DFT results

When a single S adatom on Rh(110) is calculated with DFT (PBEsol), the nearest-neighbor Rh distance at the saddle point of the minimum-barrier hop is 2.20 angstrom, the adatom z coordinate at the saddle point of the easiest hop, with the clean surface's topmost atom at z = 0 is 0.87 angstrom, the Bader charge at the transition state for the most favourable hop is -0.29 e and the absolute Hirshfeld spin moment of the adatom at the saddle point of the easiest hop is 0.00 μ_B.